First-principles data

Within DFT-r2SCAN, Tl2CeCu2S4 (C2/m) is found to have a hole mass (along b) of 0.70 m_e, a hole mass (at 14° from a) of 14 m_e and a hole mass (at 14° from the normal to the ab plane) of 35 m_e.

Within r²SCAN+rVV10, K2PbSeS (P21/m) is found to have a mean Bader basin volume (K) of 22.7 Å³, a mean Bader basin volume (Pb) of 28.6 Å³, a mean Bader basin volume (Se) of 45.2 Å³ and a mean Bader basin volume (S) of 40.2 Å³.